DFT results

Task: estimate the DFT-r2SCAN result for TaInF6 in #13.
Answer: density ρ 5.01 g/cm^3, energy above the convex hull of competing phases -66 meV/atom and cohesion energy 5.09 eV/atom

Q: What does DFT-r2SCAN give for Ca2SrGeS4 in #6?
A: The density ρ is 3.15 g/cm^3, the energy above the convex hull of competing phases is 44 meV/atom and the cohesion energy is 4.61 eV/atom.

Q: What does DFT-r2SCAN give for IrY2Ge6 in #64?
A: The density ρ is 7.52 g/cm^3, the energy above the convex hull of competing phases is -14 meV/atom, the cohesion energy is 4.93 eV/atom and the DOS at EF is 0.21 per eV per atom.

Q: What does r2SCAN+rVV10 give for Sn2BiTe4 in #166?
A: The density ρ is 6.89 g/cm^3, the energy above the convex hull of competing phases is 12 meV/atom, the cohesion energy is 3.04 eV/atom and the DOS at EF is 0.40 per eV per atom.

Task: estimate the DFT-r2SCAN result for Ni3BaAs2 in #12.
Answer: density ρ 7.14 g/cm^3, energy above the convex hull of competing phases 53 meV/atom, cohesion energy 4.21 eV/atom and DOS at EF 0.79 per eV per atom

Q: What does DFT-r2SCAN give for MoZnO4 in #63?
A: The density ρ is 4.78 g/cm^3, the energy above the convex hull of competing phases is 16 meV/atom and the cohesion energy is 5.04 eV/atom.
Measurements on MoZnO4 (P-1) find a density of 4.34 g/cm³.

Task: estimate the DFT-r2SCAN result for Ir2Si in P63/mmc (no spin).
Answer: density ρ 16.81 g/cm^3, cohesion energy 6.62 eV/atom and DOS at EF 0.506 per eV per atom
As measured, Ir2Si (Pnma) has a density of 17.066 g/cm³ (X-ray).

Task: estimate the DFT-r2SCAN result for Cu2AcP2 in #62 (without spin polarization).
Answer: density ρ 7.46 g/cm^3, cohesion energy 4.46 eV/atom and DOS at EF 0.431 per eV per atom

Task: estimate the r2SCAN+rVV10 result for TiZnCs2Se4 in #70.
Answer: density ρ 4.36 g/cm^3, energy above the convex hull of competing phases -18 meV/atom and cohesion energy 3.73 eV/atom

Q: What does DFT-r2SCAN give for CaHgMo2O8 in I-4?
A: The density ρ is 5.97 g/cm^3, the energy above the convex hull of competing phases is 16 meV/atom and the cohesion energy is 5.19 eV/atom.

Q: What does r2SCAN+rVV10 give for TlNb2S4 in R-3m (no spin)?
A: The density ρ is 6.11 g/cm^3, the cohesion energy is 5.15 eV/atom and the DOS at EF is 0.582 per eV per atom.

Q: What does DFT-r2SCAN give for MgPtO4H2 in #14?
A: The density ρ is 7.08 g/cm^3, the energy above the convex hull of competing phases is -40 meV/atom and the cohesion energy is 4.37 eV/atom.